Calculated properties

Q: What does dielectric-dependent r2SCAN hybrid on r2SCAN geometries give for O substituting for C at the C core of a 30° Shockley partial in carborundum (F-43m) (Burgers vector 1/6⟨112⟩, line along ⟨110⟩, glide plane (111), core structure: glide set, with its core atoms paired along the line, one defect per 12.3 Å of line) (remark: the same calculation in r2SCAN missed its lab check in Si)?
A: The binding energy to the dislocation (positive if they attract, Fermi level at mid-gap, charge +1 at the core and +2 in the bulk) is 2.98 eV.

Q: What does r²SCAN give for Mn substituting for Ga at the Ga core of an intrinsic (vacancy-type) Frank partial in gallium monoarsenide (F-43m) (Burgers vector b = 1/3⟨111⟩, dislocation line ∥ ⟨110⟩, stacking fault plane (111), most stable core found, defect spacing along the line 16.0 Å) (remark: this method missed its lab check in Si; includes the potential of a charged line, which depends on the cell)?
A: The binding energy to the dislocation (positive if they attract, charge -1) is 0.54 eV and the binding energy to the dislocation (positive if they attract, charge +1) is 0.67 eV.

Q: What does HSE06 on r2SCAN geometries give for interstitial Ag at the 90° Shockley partial in Si (Fd-3m) (Burgers vector 1/6⟨112⟩, line along ⟨110⟩, glide plane (111), core structure: glide set, with the single-period reconstruction, one defect per 15.4 Å of line) (remark: the same calculation in r2SCAN missed its lab check; the clean core has a lower form, which was corrected for)?
A: The binding energy to the dislocation (positive if they attract, Fermi level 0.1 eV above the valence band) is 1.00 eV and the binding energy to the dislocation (positive if they attract, Fermi level 0.98 eV above the valence band) is 1.15 eV.

Q: What does HSE06 on r2SCAN geometries give for Al on In's site at the P core of the 90° Shockley partial in InP (F-43m) (Burgers vector 1/6⟨112⟩, line along ⟨110⟩, glide plane (111), core structure: glide set, with the double-period reconstruction, one defect per 16.7 Å of line) (remark: the same calculation in r2SCAN missed its lab check in Si)?
A: The binding energy to the dislocation (positive if they attract, Fermi level 0.55 eV above the valence band) is 0.20 eV and the binding energy to the dislocation (positive if they attract, Fermi level 1.35 eV above the valence band) is 0.20 eV.